Simulation summary

gaseous TaCl5(SMe2), name: pentachloro(dimethyl sulfide)tantalum; binary-encounter-Bethe (BEB) theory on Hartree-Fock orbitals with an ωB97M-V threshold (remark: not checked against measurements; Hartree-Fock's electronic state may differ from DFT's); total cross section for ionization by electron impact at 100 eV 26.5 Å²; total cross section for ionization by electron impact at 200 eV 20.7 Å²; total cross section for ionization by electron impact at 500 eV 12.0 Å²; total cross section for ionization by electron impact at 1000 eV 7.21 Å²
gaseous GeH2MeCl, name: chloro(methyl)germane; binary-encounter-Bethe (BEB) theory on Hartree-Fock orbitals with an ωB97M-V threshold (remark: not checked against measurements); total cross section for ionization by electron impact at 100 eV 9.58 Å²; total cross section for ionization by electron impact at 200 eV 7.31 Å²; total cross section for ionization by electron impact at 500 eV 4.15 Å²; total cross section for ionization by electron impact at 1000 eV 2.48 Å²
gaseous SF5Br, name: bromopentafluorosulfur; binary-encounter-Bethe (BEB) theory on Hartree-Fock orbitals with an ωB97M-V threshold (remark: not checked against measurements); total cross section for ionization by electron impact at 100 eV 10.2 Å²; total cross section for ionization by electron impact at 200 eV 9.10 Å²; total cross section for ionization by electron impact at 500 eV 5.91 Å²; total cross section for ionization by electron impact at 1000 eV 3.74 Å²
gaseous SnOCl, name: chlorooxotin; binary-encounter-Bethe (BEB) theory on Hartree-Fock orbitals with an ωB97M-V threshold (remark: not checked against measurements); total cross section for ionization by electron impact at 100 eV 7.68 Å²; total cross section for ionization by electron impact at 200 eV 5.99 Å²; total cross section for ionization by electron impact at 500 eV 3.47 Å²; total cross section for ionization by electron impact at 1000 eV 2.09 Å²
gaseous MoO3, name: molybdenum trioxide; binary-encounter-Bethe (BEB) theory on Hartree-Fock orbitals with an ωB97M-V threshold (remark: not checked against measurements; Hartree-Fock's electronic state may differ from DFT's); total cross section for ionization by electron impact at 100 eV 7.77 Å²; total cross section for ionization by electron impact at 200 eV 6.79 Å²; total cross section for ionization by electron impact at 500 eV 4.31 Å²; total cross section for ionization by electron impact at 1000 eV 2.70 Å²
gaseous CrO2(OH), name: hydroxodioxochromium; binary-encounter-Bethe (BEB) theory on Hartree-Fock orbitals with an ωB97M-V threshold (remark: not checked against measurements; its ionization threshold is unsure; Hartree-Fock's electronic state may differ from DFT's); total cross section for ionization by electron impact at 100 eV 6.82 Å²; total cross section for ionization by electron impact at 200 eV 6.18 Å²; total cross section for ionization by electron impact at 500 eV 4.06 Å²; total cross section for ionization by electron impact at 1000 eV 2.58 Å²
gaseous CF3COOH, name: trifluoroacetic acid; binary-encounter-Bethe (BEB) theory on Hartree-Fock orbitals with an ωB97M-V threshold (remark: not checked against measurements); total cross section for ionization by electron impact at 100 eV 8.17 Å²; total cross section for ionization by electron impact at 200 eV 7.59 Å²; total cross section for ionization by electron impact at 500 eV 5.05 Å²; total cross section for ionization by electron impact at 1000 eV 3.22 Å²
gaseous AlCl3(PMe3), name: trichloro(trimethylphosphine)aluminium; binary-encounter-Bethe (BEB) theory on Hartree-Fock orbitals with an ωB97M-V threshold (remark: not checked against measurements); total cross section for ionization by electron impact at 100 eV 22.2 Å²; total cross section for ionization by electron impact at 200 eV 17.2 Å²; total cross section for ionization by electron impact at 500 eV 9.86 Å²; total cross section for ionization by electron impact at 1000 eV 5.91 Å²
gaseous TaHCl4, name: tetrachlorohydridotantalum; binary-encounter-Bethe (BEB) theory on Hartree-Fock orbitals with an ωB97M-V threshold (remark: not checked against measurements; Hartree-Fock's electronic state may differ from DFT's); total cross section for ionization by electron impact at 100 eV 15.3 Å²; total cross section for ionization by electron impact at 200 eV 12.0 Å²; total cross section for ionization by electron impact at 500 eV 6.96 Å²; total cross section for ionization by electron impact at 1000 eV 4.20 Å²
gaseous BiBr3, name: bismuth tribromide; binary-encounter-Bethe (BEB) theory on Hartree-Fock orbitals with an ωB97M-V threshold (remark: not checked against measurements); total cross section for ionization by electron impact at 100 eV 14.8 Å²; total cross section for ionization by electron impact at 200 eV 10.9 Å²; total cross section for ionization by electron impact at 500 eV 6.03 Å²; total cross section for ionization by electron impact at 1000 eV 3.57 Å²
gaseous HfH4, name: hafnium tetrahydride; binary-encounter-Bethe (BEB) theory on Hartree-Fock orbitals with an ωB97M-V threshold (remark: not checked against measurements; Hartree-Fock's electronic state may differ from DFT's); total cross section for ionization by electron impact at 100 eV 6.37 Å²; total cross section for ionization by electron impact at 200 eV 4.77 Å²; total cross section for ionization by electron impact at 500 eV 2.69 Å²; total cross section for ionization by electron impact at 1000 eV 1.61 Å²
gaseous GeFBr, name: bromofluorogermylene; binary-encounter-Bethe (BEB) theory on Hartree-Fock orbitals with an ωB97M-V threshold (remark: not checked against measurements); total cross section for ionization by electron impact at 100 eV 7.54 Å²; total cross section for ionization by electron impact at 200 eV 5.89 Å²; total cross section for ionization by electron impact at 500 eV 3.44 Å²; total cross section for ionization by electron impact at 1000 eV 2.08 Å²
gaseous PhNO2, name: nitrobenzene; binary-encounter-Bethe (BEB) theory on Hartree-Fock orbitals with an ωB97M-V threshold (remark: not checked against measurements); total cross section for ionization by electron impact at 100 eV 14.9 Å²; total cross section for ionization by electron impact at 200 eV 12.4 Å²; total cross section for ionization by electron impact at 500 eV 7.53 Å²; total cross section for ionization by electron impact at 1000 eV 4.64 Å²
gaseous GeFCl, name: chlorofluorogermylene; binary-encounter-Bethe (BEB) theory on Hartree-Fock orbitals with an ωB97M-V threshold (remark: not checked against measurements); total cross section for ionization by electron impact at 100 eV 6.79 Å²; total cross section for ionization by electron impact at 200 eV 5.44 Å²; total cross section for ionization by electron impact at 500 eV 3.23 Å²; total cross section for ionization by electron impact at 1000 eV 1.97 Å²
gaseous CFBr, name: bromofluoromethylene; binary-encounter-Bethe (BEB) theory on Hartree-Fock orbitals with an ωB97M-V threshold (remark: not checked against measurements); total cross section for ionization by electron impact at 100 eV 6.19 Å²; total cross section for ionization by electron impact at 200 eV 5.01 Å²; total cross section for ionization by electron impact at 500 eV 3.00 Å²; total cross section for ionization by electron impact at 1000 eV 1.83 Å²
gaseous Mo(vinyl)F5, name: pentafluoro(vinyl)molybdenum; binary-encounter-Bethe (BEB) theory on Hartree-Fock orbitals with an ωB97M-V threshold (remark: not checked against measurements; Hartree-Fock's electronic state may differ from DFT's); total cross section for ionization by electron impact at 100 eV 11.9 Å²; total cross section for ionization by electron impact at 200 eV 10.9 Å²; total cross section for ionization by electron impact at 500 eV 7.11 Å²; total cross section for ionization by electron impact at 1000 eV 4.52 Å²
gaseous Si(CF3)F, name: fluoro(trifluoromethyl)silicon; binary-encounter-Bethe (BEB) theory on Hartree-Fock orbitals with an ωB97M-V threshold (remark: not checked against measurements); total cross section for ionization by electron impact at 100 eV 7.75 Å²; total cross section for ionization by electron impact at 200 eV 6.99 Å²; total cross section for ionization by electron impact at 500 eV 4.57 Å²; total cross section for ionization by electron impact at 1000 eV 2.90 Å²
gaseous CrF2, name: chromium difluoride; binary-encounter-Bethe (BEB) theory on Hartree-Fock orbitals with an ωB97M-V threshold (remark: not checked against measurements; Hartree-Fock's electronic state may differ from DFT's); total cross section for ionization by electron impact at 100 eV 5.12 Å²; total cross section for ionization by electron impact at 200 eV 4.82 Å²; total cross section for ionization by electron impact at 500 eV 3.28 Å²; total cross section for ionization by electron impact at 1000 eV 2.12 Å²
gaseous PbO2, name: lead dioxide; binary-encounter-Bethe (BEB) theory on Hartree-Fock orbitals with an ωB97M-V threshold (remark: not checked against measurements; too low, as an outer core shell is left out); total cross section for ionization by electron impact at 100 eV 6.30 Å²; total cross section for ionization by electron impact at 200 eV 5.19 Å²; total cross section for ionization by electron impact at 500 eV 3.15 Å²; total cross section for ionization by electron impact at 1000 eV 1.93 Å²
gaseous TaCl5(py), name: pentachloro(pyridine)tantalum; binary-encounter-Bethe (BEB) theory on Hartree-Fock orbitals with an ωB97M-V threshold (remark: not checked against measurements; Hartree-Fock's electronic state may differ from DFT's); total cross section for ionization by electron impact at 100 eV 28.9 Å²; total cross section for ionization by electron impact at 200 eV 22.9 Å²; total cross section for ionization by electron impact at 500 eV 13.4 Å²; total cross section for ionization by electron impact at 1000 eV 8.10 Å²
gaseous LaCl3(NH3), name: amminetrichlorolanthanum; binary-encounter-Bethe (BEB) theory on Hartree-Fock orbitals with an ωB97M-V threshold (remark: not checked against measurements; Hartree-Fock's electronic state may differ from DFT's); total cross section for ionization by electron impact at 100 eV 16.9 Å²; total cross section for ionization by electron impact at 200 eV 13.1 Å²; total cross section for ionization by electron impact at 500 eV 7.50 Å²; total cross section for ionization by electron impact at 1000 eV 4.50 Å²
gaseous C2F5CH2OH, name: 2,2,3,3,3-pentafluoro-1-propanol; binary-encounter-Bethe (BEB) theory on Hartree-Fock orbitals with an ωB97M-V threshold (remark: not checked against measurements); total cross section for ionization by electron impact at 100 eV 10.9 Å²; total cross section for ionization by electron impact at 200 eV 10.1 Å²; total cross section for ionization by electron impact at 500 eV 6.74 Å²; total cross section for ionization by electron impact at 1000 eV 4.30 Å²
gaseous TaCl4(OCH2CF3), name: tetrachloro(2,2,2-trifluoroethoxo)tantalum; binary-encounter-Bethe (BEB) theory on Hartree-Fock orbitals with an ωB97M-V threshold (remark: not checked against measurements; Hartree-Fock's electronic state may differ from DFT's); total cross section for ionization by electron impact at 100 eV 21.8 Å²; total cross section for ionization by electron impact at 200 eV 18.2 Å²; total cross section for ionization by electron impact at 500 eV 11.1 Å²; total cross section for ionization by electron impact at 1000 eV 6.87 Å²
gaseous tBuCl, name: tert-butyl chloride; binary-encounter-Bethe (BEB) theory on Hartree-Fock orbitals with an ωB97M-V threshold (remark: not checked against measurements); total cross section for ionization by electron impact at 100 eV 13.4 Å²; total cross section for ionization by electron impact at 200 eV 10.5 Å²; total cross section for ionization by electron impact at 500 eV 6.13 Å²; total cross section for ionization by electron impact at 1000 eV 3.70 Å²